Within PBE, BaCaSi4 (space group P-3m1) (on the lattice of BaSrSi4) is found to have a softest optical mode frequency at q = 0 (negative if unstable) of 84.64 cm^-1.